clean TiN(100) surface, reaction Mo(PhEt)2 → C16H19Mo* + H* (by C-H scission, on the surface's metal atoms; Mo(PhEt)2 = bis(ethylbenzene)molybdenum) at a full inhibitor layer of ethanol (bound by EtOH → C2H5O* + ½ H2; 6.7 per nm²), A = 1.78 nm², P = 10 Pa
functional: transition-state theory on r2SCAN+rVV10
remark: not checked against measurements; assumes that the H is carried off; its electronic state is in doubt; no saddle was found; other bonds change too; the products lie above the transition state; with estimated vibrations
log10 of the net rate per site in s⁻¹, ignoring competing reactions (150 °C): -21.5
log10 of the net rate per site in s⁻¹, ignoring competing reactions (250 °C): -17.6
log10 of the net rate per site in s⁻¹, ignoring competing reactions (350 °C): -14.9

non-crystalline Al2O3 with 7.2 surface OH groups per square nanometer, reaction O-H* + SiH3(nBu) → O-SiH2(nBu)* + H2 (SiH3(nBu) = butylsilane), A = 1.11 nm², P = 10 Pa
functional: transition-state theory on HSE06-D3(BJ)//r2SCAN+rVV10
remark: r2SCAN+rVV10 missed its lab check on sticking probabilities; a higher saddle may lie on the way; includes a surface proton's move; one patch of a glass that a learned potential made; the slab has a lower form
log10 of the net rate per site in s⁻¹, ignoring competing reactions (150 °C): -2.1
log10 of the net rate per site in s⁻¹, ignoring competing reactions (250 °C): -2.2
log10 of the net rate per site in s⁻¹, ignoring competing reactions (350 °C): -2.2
log10 of the net rate per site in s⁻¹, ignoring competing reactions (450 °C): -2.2

bare Ru(0001) surface, reaction Ru(tmm)(CO)3 → Ru(tmm)(CO)2* + CO* (Ru(tmm)(CO)3 = tricarbonyl(trimethylenemethane)ruthenium) at a full inhibitor layer of N,N-dimethylaniline (bound by PhNMe2 → C8H10N* + ½ H2; 1.9 per nm²), less one molecule per cell,, A = 1.57 nm², P = 10 Pa
functional: transition-state theory on rev-vdW-DF2//r2SCAN+rVV10
remark: not checked against measurements; with estimated vibrations
log10 of the net rate per site in s⁻¹, ignoring competing reactions (150 °C): 4.2
log10 of the net rate per site in s⁻¹, ignoring competing reactions (250 °C): 4.2
log10 of the net rate per site in s⁻¹, ignoring competing reactions (350 °C): 4.1

methylated a-SiO2 slab modeling SiOCH, bearing 2.8 Si-CH3 groups and 1.4 OH groups per nm², reaction GeH4 → GeH3* + H* (with the H going to the surface's O, opening one of the surface's Si-O bonds), A = 1.45 nm², P = 10 Pa
functional: transition-state theory on r2SCAN+rVV10
remark: this method missed its lab check on sticking probabilities; a lower path may exist; one patch of a glass that a learned potential made; the slab may have a lower form; with estimated vibrations
log10 of the net rate per site in s⁻¹, ignoring competing reactions (150 °C): -29.7
log10 of the net rate per site in s⁻¹, ignoring competing reactions (250 °C): -23.7
log10 of the net rate per site in s⁻¹, ignoring competing reactions (350 °C): -19.6
log10 of the net rate per site in s⁻¹, ignoring competing reactions (450 °C): -16.7

a-Si3N4 slab terminated by NH2 (4.3 nm⁻²) and NH (4.3 nm⁻²), reaction N-H* + RuCp2 → N-Ru(C5H5)* + CpH (RuCp2 = bis(cyclopentadienyl)ruthenium), A = 1.16 nm², P = 10 Pa
functional: transition-state theory on rev-vdW-DF2//r2SCAN+rVV10
remark: this method missed its lab check on sticking probabilities; its edge-sharing tetrahedra may be unusually reactive; one patch of a glass that a learned potential made; the slab has a lower form
log10 of the net rate per site in s⁻¹, ignoring competing reactions (150 °C): -20.6
log10 of the net rate per site in s⁻¹, ignoring competing reactions (250 °C): -16.8
log10 of the net rate per site in s⁻¹, ignoring competing reactions (350 °C): -14.1
log10 of the net rate per site in s⁻¹, ignoring competing reactions (450 °C): -12.2

bare W(110) surface, reaction [C8H20NSi]* + HfCp(NMe2)3 → NMe2* + [C8H20NSi]Hf(C5H5)(NMe2)2* (HfCp(NMe2)3 = (cyclopentadienyl)tris(dimethylamido)hafnium) at a full inhibitor layer of butyl(dimethylamino)dimethylsilane (bound by SiMe2(nBu)(NMe2) → SiC8H20N* + ½ H2; 2.0 per nm²), A = 1.48 nm², P = 10 Pa
functional: transition-state theory on rev-vdW-DF2//r2SCAN+rVV10
remark: not checked against measurements; a structure isn't fully relaxed; from a constrained structure, not a true saddle; the final products' energy is unknown; with estimated vibrations
log10 of the net rate per site in s⁻¹, ignoring competing reactions (150 °C): -53.0
log10 of the net rate per site in s⁻¹, ignoring competing reactions (250 °C): -44.2
log10 of the net rate per site in s⁻¹, ignoring competing reactions (350 °C): -38.3

non-crystalline HfO2 with 6.7 surface OH groups per square nanometer, reaction O-H* + Hf(NEtMe)4 → O-Hf(NEtMe)3* + HNEtMe (Hf(NEtMe)4 = tetrakis(ethylmethylamido)hafnium) at a full inhibitor layer of (dimethylamino)trimethylsilane (bound by SiMe3(NMe2) + H* → SiC3H9* + C2H7N; 2.5 per nm²), less one molecule per cell,, A = 1.19 nm², P = 10 Pa
functional: transition-state theory on r2SCAN+rVV10
remark: not checked against measurements; crowded by its periodic images; one patch of a glass that a learned potential made; the top may be a constrained point on the way into the layer; with estimated vibrations
log10 of the net rate per site in s⁻¹, ignoring competing reactions (150 °C): -1.0
log10 of the net rate per site in s⁻¹, ignoring competing reactions (250 °C): -2.5
log10 of the net rate per site in s⁻¹, ignoring competing reactions (350 °C): -3.5

bare Cu(111) surface, reaction TaCl5 → TaCl4* + Cl*, A = 0.88 nm², P = 10 Pa
functional: transition-state theory on optB88-vdW//r2SCAN+rVV10
remark: r2SCAN+rVV10 missed its lab check on sticking probabilities; the product can fall back, so it assumes a further step that takes 1 s
log10 of the net rate per site in s⁻¹, ignoring competing reactions (150 °C): 2.2
log10 of the net rate per site in s⁻¹, ignoring competing reactions (250 °C): -0.7
log10 of the net rate per site in s⁻¹, ignoring competing reactions (350 °C): -2.7
log10 of the net rate per site in s⁻¹, ignoring competing reactions (450 °C): -4.0

amorphous MoO3 with 4.1 OH per nm² (a model of molybdenum's native oxide), reaction MoO2Br2 → MoO2Br* + Br*, 1.46 nm² cell, gas at 10 Pa
functional: transition-state theory on optB88-vdW//r2SCAN+rVV10
remark: r2SCAN+rVV10 missed its lab check on sticking probabilities; from a constrained structure, not a true saddle; one patch of a glass that a learned potential made; the product can fall back, so it assumes a further step that takes 1 s; with estimated vibrations
log10 of the net rate per site in s⁻¹, ignoring competing reactions (150 °C): -7.2
log10 of the net rate per site in s⁻¹, ignoring competing reactions (250 °C): -8.6
log10 of the net rate per site in s⁻¹, ignoring competing reactions (350 °C): -9.4
log10 of the net rate per site in s⁻¹, ignoring competing reactions (450 °C): -10.1